Calculated properties

CuPtCrO6 (space group C2/c, No. 15) by r2SCAN+U → 3d orbital population per Cu atom (occupied states) 9.1, barycentre of the filled part of the Cu 3d band referenced to the Fermi energy -4.04 eV, 5d orbital population per Pt atom (occupied states) 7.3, barycentre of the filled part of the Pt 5d band referenced to the Fermi energy -4.78 eV, 3d orbital population per Cr atom (occupied states) 3.9, barycentre of the filled part of the Cr 3d band referenced to the Fermi energy -3.51 eV
Ca2PtCu4Ge3 (space group P-4m2, No. 115) by r²SCAN → interband ε2 at 0.5 eV 79, interband ε2 at 0.75 eV 57, interband ε2 at 1 eV 32, interband ε2 at 1.25 eV 23, interband ε2 at 1.5 eV 21, interband ε2 at 2 eV 11